First-principles data

We ran r2SCAN meta-GGA on TlAsTe2 (Cc, #9) (remark: without LO-TO splitting) and found that its top optical phonon is 213 cm-1.
We ran r2SCAN+rVV10 on Bi2CsClF6 (Amm2, #38) (remark: without LO-TO splitting) and found that its top optical phonon is 491 cm-1.
We ran r2SCAN meta-GGA on ReBiRb2O6 (R3m, #160) (remark: without LO-TO splitting) and found that its top optical phonon is 896 cm-1.
When CdAtIO6 (P212121, #19) is calculated with r2SCAN+D4 (remark: without LO-TO splitting), the top optical phonon is 779 cm-1.